Calculated properties

crystal & space group & system & method & remark & largest shift of a host atom [Å] \\
\hline
Pt4CuSe8 & R-3m & neutral Pt interstitial, 26-atom cell & DFT (r2SCAN) & - & 0.432 \\
monoclinic SrMg8Zn4 intermetallic & C2/m, No. 12 & neutral native Mg interstitial, 26-atom cell & DFT (r2SCAN) & - & 2.416 \\
tetragonal BaZn2Ga6 intermetallic & P4/mmm, No. 123 & neutral interstitial H, 36-atom cell & DFT (PBEsol) & - & 0.105 \\
hexagonal chromium dinitride & P-6m2, No. 187 & neutral native N interstitial, 36-atom cell & DFT (r2SCAN) & doubtful: the result may have an error that comes from the set-up or the analysis & 0.841 \\
hexagonal Ti3GaN2 (titanium gallium nitride) & P6_3/mmc, No. 194 & neutral interstitial B, 48-atom cell & DFT (r2SCAN) & - & 0.470 \\
Zr4V4RuNi3 & Amm2 & neutral H interstitial, 36-atom cell & DFT (r2SCAN) & - & 0.050 \\
rhombohedral SrPt3 intermetallic & R-3m, No. 166 & neutral interstitial O, 36-atom cell & DFT (r2SCAN) & - & 0.414 \\
trigonal NaBaGaF6 (sodium barium gallium fluoride) & P312, No. 149 & neutral interstitial O, 27-atom cell & hybrid DFT (HSE06) & - & 1.147 \\
trigonal F2O6P2Te & P-3, No. 147 & neutral native O interstitial, 33-atom cell & r2SCAN+D3(BJ) & - & 1.081 \\
tetragonal LaRhGa intermetallic & P4/nmm, No. 129 & neutral interstitial H, 24-atom cell & DFT (r2SCAN) & - & 0.104 \\
monoclinic MnZn2O3 (manganese zinc oxide) & Cc, No. 9 & neutral interstitial H, 36-atom cell & DFT (r2SCAN) & - & 0.361 \\
tetragonal GeS2 & I-42d & neutral Xe interstitial, 30-atom cell & DFT (PBEsol) & - & 0.948 \\